r²SCAN+rVV10 run on BiIn3S6 (P21/m), Bi and In on each other's sites, charge: 0 finished: energy to exchange two nearby atoms = 0.66 eV
r2SCAN meta-GGA run on AgBiMo4O14 (I4), Ag and Bi on each other's sites, charge: 0 finished: energy to exchange two nearby atoms = 0.16 eV
r2SCAN meta-GGA run on tri-alpha-PbO2-type ZnTa2O6, Ta and Zn on each other's sites, charge: 0 finished: energy to exchange two nearby atoms = 0.58 eV
r2SCAN meta-GGA run on YMg4Cu (Cmmm), Mg and Y on each other's sites, charge: 0 finished: energy to exchange two nearby atoms = 0.95 eV